Computed values

TiBiSe₂(11-20) (P-6m2, hexagonal), film 5.2 angstroms in thickness / PBEsol / surface energy: 0.62 J/m²
MgMn₂F₆(0001) (R-3, rhombohedral), film 20.3 angstroms in thickness / TM (remark: doubtful: it includes the strain energy of another functional's geometry) / surface energy: 0.39 J/m²
HfNb2Si2 (P4/mbm), (100) surface, 10.2 Å film / LDA (remark: doubtful: it includes the strain energy of another functional's geometry) / surface energy: 2.95 J/m²
Mg₂Au₃Ag₄(001) (C2/m, monoclinic), film 8.1 angstroms in thickness / HSE12s+SOC (remark: doubtful: it includes the strain energy of another functional's geometry) / surface energy: 1.09 J/m²